Computed values

| compound | case | functional | remark | result |
|---|---|---|---|---|
| thermal ALD of Mo on Mo(111) from MoH2Cp2, then NH3 | doses: 10 Pa for 2 s then 100 Pa for 10 s, with 5 s purges | a mean-field microkinetic model on r²SCAN+rVV10//rev-vdW-DF2 (worse than guessing on published processes) | this model missed its lab check; the precursor already loosens a ligand as it lands; the model has no sink for the precursor's carbon, so any that stays limits growth; saturation is unsure, as dense layers rebuild the surface; no growth of Mo, with solid MoC favoured; that may be false, as this functional puts deposition too far uphill | net growth per cycle (GPC) of Mo at 300 °C 0.00 atoms/nm²; net growth per cycle (GPC) of Mo at 400 °C 0.00 atoms/nm² |
| thermal ALD of MoSi2 on Mo/Si-terminated tetragonal MoSi2(110) from MoOCl4, then Si2Cl6, then H2 | doses: 10 Pa for 2 s then 100 Pa for 10 s then 100 Pa for 10 s, with 5 s purges | a mean-field microkinetic model on rev-vdW-DF2 (worse than guessing on published processes) | this model missed its lab check; some by-products' volatility is assumed; by-products leave only because the model's crowding weakens their binding; self-limited growth; the amount may depend on the film's assumed reach | net growth per cycle (GPC) of Mo at 400 °C 1.9 atoms/nm²; net growth per cycle (GPC) of Si at 400 °C 3.7 atoms/nm² |
| Mo((CH3)3CN)2(N(CH3)2)2/SiH3CH3 thermal ALD of Mo5Si3 on the Si-terminated Mo5Si3(110) surface | doses: 10 Pa for 2 s then 100 Pa for 10 s, with 5 s purges | a mean-field microkinetic model on RPBE//rev-vdW-DF2 (worse than guessing on published processes) | this model missed its lab check; growth from the precursor alone may be false; the model has no sink for the precursor's carbon, so any that stays limits growth; no growth of Mo5Si3, with solid SiC favoured; that may be false, as this functional puts deposition too far uphill | net growth per cycle (GPC) of Mo at 300 °C 0.00 atoms/nm²; net growth per cycle (GPC) of Si at 300 °C 0.00 atoms/nm²; net growth per cycle (GPC) of Mo at 400 °C 0.00 atoms/nm²; net growth per cycle (GPC) of Si at 400 °C 0.00 atoms/nm² |